Computed values

amorphous Ga-Zn oxide (Ga:Zn = 2:1), O atom (bonded to 2 Ga and 1 Zn; to 3 Ga and 1 Zn without the defect; 2.59 Å from the defect) at an O vacancy holding two H (charge +2; as one H on metal and a hydroxyl; the missing O was bonded to 2 Ga and 1 Zn; nearest metals Ga at 1.7 Å, Zn at 2.0 Å, Ga at 2.5 Å, Zn at 2.9 Å and Ga at 3.1 Å) / HSE06 on r2SCAN geometries (remark: such values missed their lab check; a learned potential made the glass; includes a lasting rearrangement of the glass) / ¹⁷O quadrupolar coupling constant C_Q: 5.45 MHz
hydroxylated monoclinic HfO2(001), with 7.6 bridging OH per nm², reaction O-H* + O-SiH(NMe2)2* → (O)2SiH(NMe2)* + HNMe2 (later ligand exchange; following O-H* + SiH(NMe2)3 → O-SiH(NMe2)2* + HNMe2; the grafted Si is bonded to one O of the surface), 1.06 nm² cell / rev-vdW-DF2//r2SCAN+rVV10 (remark: r2SCAN+rVV10 missed its lab check on barriers; a higher saddle may lie on the way; a lower path may exist; the by-product is still bonded) / backward activation energy from the adsorbed product complex: 0.57 eV
C-for-N substitution near the interface of pseudomorphic Al0.25Ga0.75N on GaN(0001), 4.2 Å into the GaN from interface 1, the Ga face, (0001), of GaN against Al0.25Ga0.75N / HISS (remark: one site in one model; shallow levels aren't counted) / stable charge state q at EF = EV (GaN): 1 e / stable charge state at the CBM of GaN: -1 e
4H-SiC, (S_C + v_Si) complex, 4H polytype, charge +1, spin 3/2, on the hexagonal site of Si and the quasi-cubic site of C, about Cs symmetry, nucleus: C with 4 Si at 1.88 to 1.90 Å, 2.91 Å from the atom with the most spin, mean of 2 alike / PBEsol on HSE06 geometries (remark: a state with opposed spins is lower; the ground state is unsure) / ¹³C Fermi contact term a: 5.39 MHz / ¹³C anisotropic hyperfine parameter b (A∥ = a + 2b): 1.63 MHz / Voronoi spin population of the atom: 0.045 electrons
O vacancy with added F near the interface of SiO2 on Si0.75Ge0.25(001) strained to Si, 0.3 Å into the Si0.75Ge0.25 from interface 1 / HISS (remark: one site in one model; not checked against measurements) / F binding energy at fixed charge state q = 0 (free-atom reference, positive = bound): 4.32 eV / F binding energy Eb (free-atom reference, EF at the Si0.75Ge0.25 VBM, positive = bound): 5.27 eV / energy gain on capture of a neutral F atom from vacuum (Fermi level at the centre of the Si0.75Ge0.25 gap, positive if exothermic): 4.68 eV / binding energy with respect to free atomic fluorine for a Fermi level at the Si0.75Ge0.25 conduction-band edge (positive means favourable): 4.49 eV
α-quartz GeO2, Nb_Ge / r²SCAN (remark: the spin is unsure) / number of unpaired electrons in the +1 charge state: 0.0 / number of unpaired electrons in the 0 charge state: 1 / number of unpaired electrons in the -1 charge state: 0.0
As vacancy near the pseudomorphic In0.5Al0.5As/In0.5Ga0.5As(001) interface, 3.7 Å into the In0.5Ga0.5As from interface 1, at a site bonded to 2 Ga + 2 In / TASK (remark: one site in one model; the same calculation in HSE06 missed its lab check) / effective correlation energy U for defect charge q = +2: -0.52 eV / effective correlation energy U for defect charge q = +1: 1.48 eV
zinc-blende AlAs in F-43m, C on As's site next to Si on Al's site, charge 0 / r²SCAN (remark: such values missed their lab check; one k-point can split like atoms by about 0.3 eV) / initial-state As 3d BE shift vs. the perfect crystal (avg. of 3 atoms, 3.0 Å from defect center): 0.43 eV / initial-state As 3d BE shift vs. the perfect crystal (avg. of 6 atoms, 4.1 Å from defect center): -0.05 eV / initial-state As 3d BE shift vs. the perfect crystal (avg. of 2 atoms, 4.8 Å from defect center): -0.07 eV